At the r2SCAN+rVV10 level, the reaction Si-O + HCl → Si-Cl + H-O of one molecule with one Si-O bond in porous methylated silica glass (SiCOH) containing two CH3 groups per three Si (modeled by Si27C18O45H54) (in the product state for one 1.63 Å bond selected for its low-energy transition state, attacked Si coordinated to 3 O and 1 C, leaving O to 2 Si at 144° to that bond) (remark: the glass is a bond-switching model) shows a distance from the attacked Si to the leaving O of 3.70 Å, a distance from the attacked Si to the molecule's Cl of 2.07 Å, a distance from the molecule's Cl to the transferred H of 2.41 Å and a distance from the leaving O to the transferred H of 0.97 Å.
At the rev-vdW-DF2 level, gaseous Ti(C7H13BN)Cl3 (from the crystal with space group P21, 2 formula units per primitive cell) shows a dipole moment of 5.24 D, a lowest harmonic wavenumber of 21 cm-1, a mean Ti-Cl bond length of 2.236 Å, a mean Ti-B bond length of 2.529 Å, a mean Ti-C bond length of 2.359 Å and a mean Ti-N bond length of 2.304 Å.
According to HSE06, a La substitutional on Si (La_Si) in alpha-Si3N4 [P31c] (Wyckoff 6c, CN = 4 (N), d_avg = 1.74 Å) (remark: less sure for a partly filled d or f shell; a charge may not be stable; the carriers may be the host's own; the host's gap may be too narrow; not checked against measurements) has a transition level above valence band (+3/+2) of 0.16 eV and a transition level below conduction band (+3/+2) of 5.97 eV.
At the DD-RSH-CAM level, an As substitutional on Al (As_Al) in ordered Sc0.125Al0.875N [Cm] (ordered alloy, Wyckoff position 2a, coordinated by 4 N at an average distance of 1.91 Å) shows a distance from the As atom to its nearest neighbour, N (charge +2) of 1.79 Å, a displacement of the As atom from the lattice site (charge +2) of 0.01 Å, a distance from the As atom to its nearest neighbour, N (charge 0) of 1.88 Å, a displacement of the As atom from the lattice site (charge 0) of 0.07 Å, a distance from the As atom to its nearest neighbour, N (charge -2) of 1.99 Å and a displacement of the As atom from the lattice site (charge -2) of 0.49 Å.
According to r²SCAN, Cl interstitial migration in 4H-SiC (path: the lowest for long-range travel within one plane, charge -1) (remark: not checked against measurements) has a migration barrier of 1.28 eV.
According to r2SCAN+rVV10, Hf(NEtMe)4 adsorbed on bare W(110) (coverage 0.67 per nm², intact) has a net Bader charge on the adsorbate of -0.35 e and a work function change on adsorption of -1.72 eV.
At the harmonic transition-state theory on rev-vdW-DF2 level, the reaction MoH2(EtCp)2* + O* → MoH2(cyclo[C(CH2CH2)CHCHCHCH])(EtCp)* + OH* on Mo(110) (remark: this method missed its lab check on barriers) shows a log10 of the forward rate constant in s⁻¹ (200 °C, per site at unit coverages) of -10.1, a log10 of the forward rate constant in s⁻¹ (300 °C, per site at unit coverages) of -6.2, a log10 of the forward rate constant in s⁻¹ (400 °C, per site at unit coverages) of -3.4 and a log10 of the backward rate constant in s⁻¹ (300 °C, per site at unit coverages) of -0.1.
According to HSE06 ΔSCF on r2SCAN+rVV10 geometries, an N atom (bonded to 2 C and Si, and to Hf of the surface) of intact adsorbed SiH(NMe2)3 on HfO2(-111) (monoclinic, hydroxylated, 2.3 terminal OH nm⁻² + 2.3 bridging OH nm⁻²) (0.76 nm⁻² coverage) (remark: not checked against measurements) has a core-level N 1s binding-energy shift (relative to N bonded to 2 C and Si in gaseous SiH(NMe2)3) of 0.37 eV.
At the r2SCAN with HSE06 band edges level, a Ta substitutional on Ga (Ta_Ga) in ordered Ga0.125Al0.875N [Cm] (alloy with an ordered atomic arrangement) shows a highest stable charge of 2 e and a lowest stable charge of -1 e.
At the HSE06 level, a Mg substitutional on Mo (Mg_Mo) in molybdenite (MoS2) [P63/mmc] (remark: this charge state isn't settled) shows a distance from the Mg atom to its nearest neighbour, S (charge -4) of 2.46 Å and a displacement of the Mg atom from the lattice site (charge -4) of 0.00 Å.
At the HSE06 level, F_O in amorphous Ga-Zn oxide (Ga:Zn = 1:5) (O site, originally CN = 4 with r(O–Zn) = 1.93, 1.95, 1.95, 2.02 Å) (remark: a learned potential made the glass; not checked against measurements; one site in one model; the ion has left its site, so it's more like an interstitial near a neutral vacancy) shows a transition level below conduction band (+1/-1) of -0.12 eV.
According to r2SCAN+rVV10, the reaction O-H* + Al(iBu)3 → O-Al(iBu)2* + isobutane (Al(iBu)3 = triisobutylaluminium) on methylated amorphous SiO2 with 2.8 × 10¹⁴ Si-CH3/cm² and 1.4 × 10¹⁴ OH/cm² (SiOCH model) (lateral cell area: 1.45 nm²) (remark: one patch of a glass that a learned potential made; the slab may have a lower form) has a Bader charge of the reacting O atom at the transition state of -1.57 e, a Bader charge of the reacting H atom at the transition state of 0.54 e, a Bader charge of the reacting Al atom at the transition state of 2.40 e and a Bader charge of the reacting C atom at the transition state of -0.66 e.
At the binary-encounter-Bethe (BEB) theory on Hartree-Fock orbitals with an ωB97M-V threshold level, gaseous OCH2CF3 (name: 2,2,2-trifluoroethoxyl radical) (remark: not checked against measurements) shows an electron-impact ionization rate coefficient (Maxwellian electrons, kT = 2 eV) of 2.2e-17 m³/s, an electron-impact ionization rate coefficient (Maxwellian electrons, kT = 3 eV) of 3e-16 m³/s, an electron-impact ionization rate coefficient (Maxwellian electrons, kT = 5 eV) of 3.3e-15 m³/s and an electron-impact ionization rate coefficient (Maxwellian electrons, kT = 10 eV) of 2.8e-14 m³/s.
At the r2SCAN-D4/SMD//B3LYP-D4 level, the wet chemical oxidation of the Si-Si bond of Si(SiH3)2(OH)-SiH3 (Si cluster model) with aqueous H2O2 (1 further explicit water, etchant at 1 mol/L, multistep oxidation) (remark: this method missed its lab check; the change with temperature is unreliable) shows a log10 of the Eyring rate per bond in s⁻¹ (80 °C, 1 mol/L of etchant) of -3.7.
At the HSE06 on r2SCAN geometries level, a Ga atom (bonded to 4 O; 3.69 Å from the defect) at an O vacancy holding one H (charge +1; as H on metal; the missing O was bonded to 1 In, 1 Ga and 1 Zn; nearest metals Ga at 1.7 Å, Zn at 1.9 Å, In at 2.9 Å, Zn at 3.5 Å and Ga at 3.5 Å) in amorphous oxide with a metal composition of In:Ga:Zn = 1:2:1 (remark: such values missed their lab check; a learned potential made the glass; includes a lasting rearrangement of the glass) shows a quadrupole coupling C_Q of ⁷¹Ga of 22.9 MHz.
According to r2SCAN+rVV10, a single Mo adatom on the Cu(100) surface whose outermost layer is one-quarter Ge (remark: the added element's arrangement is assumed) has a distance to the nearest Cu atom (at the easiest hop's saddle) of 2.51 Å, a height above the clean surface's outermost atom (at the easiest hop's saddle) of 1.86 Å, a Bader charge (at the easiest hop's saddle) of 0.42 e and a magnitude of its Hirshfeld spin moment (at the easiest hop's saddle) of 4.30 μB.
According to r²SCAN, slip by 1/6[11-2] on (111) in Al [Fm-3m] (under 3% tensile strain along the plane's normal, counting the work against that constant stress) has a slip vector length of 1.631 Å.
At the LC-ωPBE-D3(BJ)/SMD//B3LYP-D4 level, the Si–C bond-breaking reaction of Si(OH)3-CH2CH2SiH3 (a cluster modeling SiC or SiCO) with F⁻ in water (with 3 extra explicit water molecules and 1 M etchant, via an associative route) (remark: this method missed its lab check; the change with temperature is unreliable) shows a log10 of the Eyring rate per bond in s⁻¹ (80 °C, 1 mol/L of etchant) of -15.7.
According to r2SCAN+rVV10, tetragonal (P42/nmc) HfO2 with Gd on 3.12% of the cation sites and Ta on 3.12% of the cation sites (stress-free, one quasi-random Hf30GdTaO64 cell) has a mean Bader charge of Gd of 2.22 e, a mean Bader charge of Hf of 2.74 e, a mean Bader charge of Ta of 3.01 e and a mean Bader charge of O of -1.37 e.
At the LAK on r2SCAN geometries level, an In atom (bonded to 5 O at 2.07 to 2.30 Å) in amorphous oxide with a metal composition of In:Ga:Zn = 4:2:3 (sample 5, generated by quenching, no defect introduced) (remark: such values missed their lab check, which had only other elements; a learned potential made the glass) shows a quadrupole coupling C_Q of ¹¹⁵In of 300 MHz.
According to r2SCAN + Boltzmann transport with a constant relaxation time, NiLaSi [I41md] (r²SCAN geometry) (remark: this method missed its lab check on Hall coefficients for a constant mean free path; a component's sign depends on the scattering that is assumed) has an ordinary weak-field Hall coefficient at 295 K (negative if electron-like) (field along a) of 4.93 ×10⁻¹⁰ m³/C, an ordinary weak-field Hall coefficient at 295 K (negative if electron-like) (field along c) of 0.055 ×10⁻¹⁰ m³/C and an ordinary weak-field Hall coefficient at 295 K (negative if electron-like) (averaged over directions) of 3.31 ×10⁻¹⁰ m³/C.
According to r2SCAN+rVV10//rev-vdW-DF2, *Al(CH3)2 + *TaI5 → *Al(CH3)2I + *TaI4 on Al-terminated Al3Ta(110) (remark: the same calculation in rev-vdW-DF2 missed its lab check; a lower minimum lies just before the saddle; further bonds break past the saddle; the top lies below the separated reactants or products) has an activation barrier from the separately adsorbed reactants of -0.21 eV.
At the r2SCAN+rVV10//rev-vdW-DF2 level, breakdown of CHCHCHCHCCH already adsorbed on Al-terminated θ-CuAl2(001) into co-products CHCHCHCCH* and CH* (remark: the same calculation in rev-vdW-DF2 missed its lab check; the surface itself rearranges) shows an activation barrier from the adsorbed reactant of 1.33 eV.
At the LAK level, Pt5Ca [P6/mmm] (remark: not checked against measurements) shows a ballistic conductance per area (across the (0001) plane) of 0.718 ×10¹⁵ S/m², a ballistic conductance per area (across the (10-10) plane) of 0.507 ×10¹⁵ S/m², a ballistic conductance per area (across the (11-20) plane) of 0.519 ×10¹⁵ S/m², a ballistic conductance per area (across the (10-11) plane) of 0.700 ×10¹⁵ S/m² and a ballistic conductance per area (mean over all planes) of 0.636 ×10¹⁵ S/m².
At the RPBE ΔSCF on r2SCAN+rVV10 geometries level, a surface Co atom (bonded to 7 Si, and to Si of the adsorbate; 0.5 Å below the adsorbate-free surface's top heavy atom) beside reacted SiH2(NHtBu)2 (split into C8H21N2Si (on Co and Si) and H (on Co and Si)) on clean CoSi2(111) with the surface stacking sequence Si/Co/Si (0.91 nm⁻² coverage) (remark: its lab check passed, but had no case like this; other products may be lower) shows a core-level Co 2p3/2 binding-energy shift (relative to the substrate's own line) of 0.16 eV.
According to one-shot HSE06 on r2SCAN+rVV10 orbitals and geometries, a free-standing (001) film of 12 cation layers cut from polar orthorhombic (Pca21) ZrO2 (polar axis c, 1×2 cell, with 1 × (O²⁻ added on the positive face and O²⁻ taken off on the negative face) per 53 Å² cell) (remark: not checked against measurements; the k-mesh can miss a band edge) has an ionisation energy (polarization's positive face) of 8.03 eV, an ionisation energy (polarization's negative face) of 8.25 eV, an electron affinity (polarization's positive face) of 3.11 eV, an electron affinity (polarization's negative face) of 3.33 eV and a theoretical band gap (counting any surface states) of 4.9 eV.
At the scalar-relativistic ωB97M-V level, an isolated pair of neutral Li and Te atoms (lowest electronic state found, head-on collision, by centre-of-mass energy) (remark: not checked against measurements) shows a distance of closest approach (at 1 eV) of 1.704 Å, a distance of closest approach (at 3 eV) of 1.573 Å, a distance of closest approach (at 10 eV) of 1.329 Å, a distance of closest approach (at 30 eV) of 1.045 Å, a distance of closest approach (at 100 eV) of 0.766 Å and a distance of closest approach (at 300 eV) of 0.542 Å.
At the ωB97M-V/C-PCM//B3LYP-D4 level, the oxidation of the Ge-Ge bond in the SiGe cluster model GeH(SiH3)2-GeH3 by aqueous H2O2 (one-step oxidation, [etchant] = 1 M, 3 extra explicit H2O) (remark: this method missed its lab check; probably too high, as this functional overestimates saddles with a long O-O bond) shows a Gibbs energy of the transition state relative to the separated reactants (2 Ge-O bonds form, Ge-Ge breaks, O-O breaks and 4 H transfers, 25 °C) of 182.1 kJ/mol.
At the DD-RSH-CAM level, Mg on Ta's site in ferroelectric LiTaO3 [R3c] (remark: the carriers may be the host's own; a charge may not be stable) shows a transition level above valence band (+3/+1) of 1.85 eV and a transition level below conduction band (+3/+1) of 4.77 eV.
At the r2SCAN+rVV10 level, an m-Hf0.5Zr0.5O2 (001) slab in vacuum (P21/c, 6 cation layers) (Hf and Zr on alternate atomic planes, top and bottom surfaces each with 2 O exchanged for 2 NH per 27 Å² cell) (remark: not checked against measurements; sensitive to the arrangement of H) shows a mean bond length in cation layer 1 (counted from the face with the higher vacuum level) of 2.064 Å, a mean bond length in cation layer 2 (counted from the face with the higher vacuum level) of 2.132 Å, a mean bond length in cation layer 3 (counted from the face with the higher vacuum level) of 2.129 Å, a mean bond length in cation layer 4 (counted from the face with the higher vacuum level) of 2.131 Å, a mean bond length in cation layer 5 (counted from the face with the higher vacuum level) of 2.137 Å and a mean bond length in cation layer 6 (counted from the face with the higher vacuum level) of 2.082 Å.
According to r2SCAN-D4//ωB97X-D3(BJ), the gas-phase dissociative electron attachment e⁻ + SiF2(OtBu) → SiF2 + OtBu⁻ (remark: not checked against measurements) has a thermochemical threshold energy at 0 K of 1.39 eV.
At the rev-vdW-DF2 level, a cross-layer V_Se–V_Se divacancy in free-standing monolayer 1T-SnSe2 shows a most stable charge with Fermi level in mid gap of 0.00 e.